Simulation summary

* triclinic bismuth niobate(011) surface, O-terminated, with O, O and Nb beneath, from the bulk band edges: HSE06 VBM depth below vacuum 8.4 eV